First-principles data

* free-standing Hf0.5Zr0.5O2 slab (parent phase: tetragonal P42/nmc, orientation: (101), cation layers: 5), indices in the a, b, c = 3.6, 3.6, 5.2 Å setting, Hf/Zr alternating plane by plane, after adsorption of 1 H2O per side per 45 Å² cell: LDA on r²SCAN+rVV10 geometries (remark: the same calculation in r2SCAN+rVV10 missed its lab check; the bare film is only metastable) energy change from the bare film (per H2O taken up, negative if favorable) -2.026 eV